Computed values

r²SCAN+rVV10 predicts that charge-compensated Sc-doped tetragonal ZrO2 (P42/nmc) with Sc on 12.5% of cation sites and vacancies on 3.12% of O sites (coherent with the (111) plane of the polar phase at +2% biaxial strain, in its own most stable orientation, one SQS supercell (Zr28Sc4O62)) (remark: the tetragonal cell is distorted, and is tetragonal only on average) has a unit-cell volume per cation site of 33.98 Å³ and a σ_∥ (mean in-plane stress, tensile positive) of 3.5 GPa.
r²SCAN on r²SCAN+rVV10 geometries predicts that a surface Ti atom (bonded to 5 N, and to C of the adsorbate; 0.1 Å above the adsorbate-free surface's top heavy atom) beside the adsorbed product of the step GaEt3 → GaEt2* + Et* on TiN(100) (clean surface) (at a coverage of 0.86/nm²) (remark: the product may have lower forms) has a ground-state partial charge on Ti from Bader analysis of 1.92 e and a Bader charge on core-ionised Ti, counting the hole's positive charge of 1.54 e.
r²SCAN+rVV10//rev-vdW-DF2 gives the reaction AlH(CH3)2* → Al(CH3)2* + H* on Al-terminated RuAl(100) precovered with 16.7 O per nm² (1.07 nm² cell) (remark: the same calculation in rev-vdW-DF2 missed its lab check on clean surfaces' barriers; the layer has a lower arrangement that the search missed; the surface itself rearranges; the layer rearranges into a lower form than its reference; only an estimate, as no saddle converged) a saddle-point energy with respect to the gaseous reactant of -2.33 eV.
DD-PBE0 on HSE06 geometries predicts that the C_O-Li_i complex in monoclinic HfO2 (space group P21/c, monoclinic) (charge 0, spin 1/2, on the O site with 4 Hf at a mean 2.20 Å, about C1 symmetry, nucleus: O with 4 Hf at 2.12 to 2.28 Å, 2.72 Å from the atom with the most spin) has an isotropic hyperfine interaction with the oxygen-17 nucleus of -12.2 MHz, a ¹⁷O anisotropic HFCC A_aniso (A∥ = A_iso + 2A_aniso) of -3.95 MHz, an oxygen-17 quadrupole coupling constant (QCC) of 0.71 MHz and a Voronoi atomic spin population ρ of 0.025 electrons.
optB88-vdW//rev-vdW-DF2 gives the reaction H2* → 2 H* on Al/Cu-terminated η2-CuAl(001) (axes b < c < a) (remark: not checked against measurements) a Δ_rE for separately adsorbed species of -0.46 eV.
LAK with a full core hole on r²SCAN geometries gives an O atom (neighbours Ga at 1.87 Å (which has 4 O), Ga at 1.91 Å (4 O), Zn at 2.02 Å (4 O)) in a-GaZnO (Ga:Zn = 2:1) (pristine structure from quench run 8, 1 eV line broadening, absolute energy scale set by the measured peak of ZnO) (remark: not checked against measurements; a learned potential made the glass) an O K-edge peak absorption cross section (single peak) of 1.18 Mb.
collision-limit rate theory on ωB97M-V//ωB97X-D3(BJ) gives the gas-phase ligand exchange Sc(Me-amd)Cp2 + AlCl3 → Sc(Me-amd)CpCl + AlCpCl2 (Me-amd: N,N'-dimethylacetamidinate) (remark: not checked against measurements; no saddle was found, and the real rate may be far lower; the pair may be trapped as a complex) a log10 of an upper bound on the high-pressure-limit rate coefficient in cm³ molecule⁻¹ s⁻¹ at 100 °C of -11.2, a log10 of an upper bound on the high-pressure-limit rate coefficient in cm³ molecule⁻¹ s⁻¹ at 200 °C of -10.5, a log10 of an upper bound on the high-pressure-limit rate coefficient in cm³ molecule⁻¹ s⁻¹ at 300 °C of -10.1 and a log10 of an upper bound on the high-pressure-limit rate coefficient in cm³ molecule⁻¹ s⁻¹ at 400 °C of -9.9.
BEEF-vdW on rescaled rev-vdW-DF2 geometries gives Ir in place of one Pd atom in the top plane of the Pd(111) surface (remark: the same calculation in rev-vdW-DF2 missed its lab check on pure metals) an Ir_Pd defect formation energy with chemical potentials from solid Ir and solid Pd of 0.93 eV and a segregation energy E_seg with respect to the same type of site at a depth of 4.5 Å (negative if this site is favoured) of 0.45 eV.